[r2SCAN] Ca2Rh4GaGe3 (P-4m2): electronic density of states at the Fermi level N(EF) = 0.43 per eV per atom
[r2SCAN] Sc3MgPt2 (P4/mmm): electronic density of states at the Fermi level N(EF) = 0.56 per eV per atom